First-principles data

Task: estimate the r2SCAN ΔSCF on r2SCAN+rVV10 geometries result for a surface Mo atom (bonded to H and 10 Mo; level with the adsorbate-free surface's top heavy atom; one of 2 alike) beside reacted MeOH (split into CH3O (on Mo) and H (on Mo)) on Mo(110) (clean surface) (at a coverage of 0.89/nm²) (remark: other products may be lower).
Answer: BE(Mo 3d5/2) relative to the Fermi edge with single-line experimental calibration 227.65 eV, Mo 3d5/2 binding energy shift relative to the substrate peak -0.24 eV, initial-state contribution to the Mo 3d5/2 core-level shift relative to the substrate peak -0.09 eV and final-state term of ΔEB(Mo 3d5/2) relative to the substrate peak -0.15 eV